Calculated properties

Q: What does r2SCAN+rVV10 give for a Pb(111)/α-MoB-type WB(112) stack?
A: The ideal work of separation is 1.46 J/m², the Wad (capped at 2γ_metal) is 0.93 J/m², the θc is 0 ° and the metal–substrate distance is 2.30 angstrom.

Task: estimate the r2SCAN+rVV10 result for an Au(111)/BaO-terminated cubic perovskite-type BaSnO3(001) stack (remark: this method failed a lab check: a work of adhesion's change between two substrates).
Answer: ideal work of separation 0.66 J/m², Wad (capped at 2γ_metal) 0.66 J/m² and θc 117 °

Task: estimate the r2SCAN+rVV10 result for KMgF3(110) grown on Bi2O2Te(103).
Answer: ideal work of separation 0.81 J/m², minimum atom–atom distance between film and substrate 2.09 angstrom and dipole-induced potential shift at the interface 0.12 eV

Task: estimate the r2SCAN+rVV10 result for an Al3Sc(111)/MoSi-terminated A15-type Mo3Si(001) stack (remark: this method failed its lab check).
Answer: ideal work of separation 3.07 J/m², Wad (capped at 2γ_metal) 3.00 J/m² and θc 0 °

Task: estimate the r2SCAN+rVV10 result for P63/mmc Nd(0001) on P4/mmm FePt(001).
Answer: ideal work of separation 3.92 J/m², minimum atom–atom distance between film and substrate 2.72 angstrom and contact potential across the interface -1.86 eV

Task: estimate the r2SCAN+rVV10 result for cubic LaAlO3(110) grown on LaSeF(10-10).
Answer: ideal work of separation 1.05 J/m², minimum atom–atom distance between film and substrate 1.84 angstrom and dipole-induced potential shift at the interface 0.13 eV

Task: estimate the r2SCAN+rVV10 result for F-43m AlP(110) on R-3m RbNdO2(10-14).
Answer: ideal work of separation 0.99 J/m², minimum atom–atom distance between film and substrate 1.78 angstrom and dipole-induced potential shift at the interface 3.49 eV

Task: estimate the r2SCAN+rVV10 result for TaS2(0001) grown on SiGe(110) (remark: this method failed a lab check: work of separation).
Answer: ideal work of separation 0.82 J/m²

Experiment gives Ag on SiO2 a work of adhesion of 0.174 J/m² (1373 K, liquid metal, in He-5%H2, sessile drop).
Q: What does r2SCAN+rVV10 give for Ag(111) on SiO2(110) (rutile structure) (remark: this method failed a lab check: a work of adhesion's change between two substrates)?
A: The ideal work of separation is 0.69 J/m², the Wad (capped at 2γ_metal) is 0.69 J/m² and the θc is 116 °.

Q: What does r2SCAN+rVV10 give for WS2(0001) grown on orthorhombic BaTiO3(100)?
A: The ideal work of separation is 0.52 J/m², the minimum atom–atom distance between film and substrate is 2.83 angstrom and the dipole-induced potential shift at the interface is -0.32 eV.

Q: What does r2SCAN+rVV10 give for InGaSb2(001) [zincblende (100)] grown on CaS(100)?
A: The ideal work of separation is 0.42 J/m², the minimum atom–atom distance between film and substrate is 2.46 angstrom and the dipole-induced potential shift at the interface is 1.31 eV.

Q: What does r2SCAN+rVV10 give for cubic GaN(100) grown on hexagonal CdSe(10-10)?
A: The ideal work of separation is 1.71 J/m², the minimum atom–atom distance between film and substrate is 2.20 angstrom and the dipole-induced potential shift at the interface is -1.82 eV.